ZnMnCr4Te8 in F-43m, #216 by r2SCAN+rVV10 -> fully spin-polarised energy range at the top of the valence band 0.59 eV, energy separation between the spin-up and spin-down conduction band minima 0.12 eV